Calculated properties

GGA-PBEsol gives the band of the symmetric stretch of H bonded to two Si (one mode per cell) at the reacting site after the step Si2H5* → SiH* + SiH4(g) (at two bonded surface atoms (Si-Si2H5 and Si-H)) on otherwise H-covered Si(110) (1.3 nm² cell) (remark: the product may have lower forms) a harmonic normal-mode frequency of 949 1/cm.
r2SCAN meta-GGA gives O-site N (N_{O}) in β-Ga2O3 (charge -1, at a 4-fold site of O, Cs symmetry, local vibrational mode: the only one, mainly a stretch of Ga-N) (remark: its lab check passed, but had no case like this; may lie within the host's longitudinal optical band) a mode frequency (harmonic) of 846 1/cm, a harmonic wavenumber after ¹⁴N → ¹⁵N isotopic substitution at the defect N atom of 826 1/cm and a harmonic wavenumber ν̃ with a nearby oxygen-16 atom replaced by oxygen-18 of 842 1/cm.
ωB97X-D3(BJ) gives gaseous RuF3⁺ (triplet, cation of: ruthenium trifluoride) (remark: a ground state's spin is unsure) a harmonic vibrational frequency of mode 2 of 6 (ascending order) of 137 1/cm, a harmonic vibrational frequency of mode 3 of 6 (ascending order) of 195 1/cm, a harmonic vibrational frequency of mode 4 of 6 (ascending order) of 785 1/cm, a harmonic vibrational frequency of mode 5 of 6 (ascending order) of 791 1/cm and a harmonic vibrational frequency of mode 6 of 6 (ascending order) of 801 1/cm.
r2SCAN+rVV10 gives the band of the bend of OH bonded to two Al (3 modes per cell) at the reacting site after the step O-H* + SiCl4 → O-SiCl3* + HCl on OH-terminated α-Al2O3(0001) with 15.3 bridging OH nm⁻² (1.4 nm² cell) (remark: such values missed their lab check in r2SCAN+rVV10; the product may have lower forms; less sure, as it couples to atoms that were held) an intensity-weighted average harmonic wavenumber of 859 1/cm and a harmonic vibrational frequency upon H-to-D isotopic substitution of 687 1/cm.
r2SCAN meta-GGA predicts that an In–H defect pair (In_{Ge}–H_{i}) in Ge (at the measured lattice, charge 0, Cs symmetry, local vibrational mode: the 2nd highest of 3) (remark: the cell may be too small) has a mode frequency (harmonic) of 690 1/cm, a harmonic wavenumber for a supercell of 64 lattice sites with single-k-point sampling of 698 1/cm and a harmonic vibrational frequency of the deuterated defect (H → D) of 502 1/cm.
rev-vdW-DF2 gives the band of the antisymmetric N-C stretch of CH3 bonded to N (mixed with the skeletal bend at Al bonded to four N; one mode per cell) at the reacting site after the step SiMe3(NMe2) → SiMe3* + NMe2* on bare AlN(10-10) (0.9 nm² cell) (remark: the product may have lower forms) a harmonic normal-mode frequency of 1143 1/cm.
HSE06 at r2SCAN's lattice predicts that a Fe–H defect pair (Fe_{Ga}–H_{i}) in GaN (charge 0, Cs symmetry, local vibrational mode: the highest of 4, mainly a stretch of N-H) has a mode frequency (harmonic) of 3395 1/cm.
HSE06 at r2SCAN's lattice predicts that a C–Ge defect pair (C_{Si}–Ge_{Si}) in β-Si3N4 (charge +1, C1 symmetry, local vibrational mode: the highest of 2) has a mode frequency (harmonic) of 1308 1/cm.
PBEsol at r2SCAN's lattice gives an In–H defect pair (In_{Hf}–H_{i}) in monoclinic HfO2 (charge 0, C1 symmetry, local vibrational mode: the 2nd highest of 2, a bend or wag of H across its bond to O) a mode frequency (harmonic) of 898 1/cm.
GGA-PBEsol predicts that the band of the antisymmetric C-H stretch of CH3 bonded to C (the lower in wavenumber of 2 such; 2 modes per cell) at the reacting site after the step O-H* + Hf(MeCp)2Me(OMe) → O-Hf(MeCp)2(OMe)* + CH4 on α-cristobalite SiO2(101) with 4.9 single silanols per nm² (1.6 nm² cell) (remark: such values missed their lab check in r2SCAN+rVV10; the product may have lower forms) has an intensity-weighted average harmonic wavenumber of 3020 1/cm.
ωB97X-D3(BJ) predicts that gaseous S(O)H2⁻ (doublet, in loosely held pieces, anion of: dihydridooxosulfur) has a harmonic vibrational frequency of mode 1 of 6 (ascending order) of 220 1/cm, a harmonic vibrational frequency of mode 2 of 6 (ascending order) of 255 1/cm, a harmonic vibrational frequency of mode 3 of 6 (ascending order) of 469 1/cm, a harmonic vibrational frequency of mode 4 of 6 (ascending order) of 849 1/cm, a harmonic vibrational frequency of mode 5 of 6 (ascending order) of 2718 1/cm and a harmonic vibrational frequency of mode 6 of 6 (ascending order) of 2977 1/cm.
HSE06 at r2SCAN's lattice predicts that a N–vacancy defect pair (N_{O}–v_{La}) in rhombohedral AlLaO3 (#167) (charge +2, C1 symmetry, local vibrational mode: the highest of 3 found about its light atoms) (remark: its lab check passed, but had no case like this; the structure may be metastable in r2SCAN; further local modes may be missing) has a mode frequency (harmonic) of 1342 1/cm.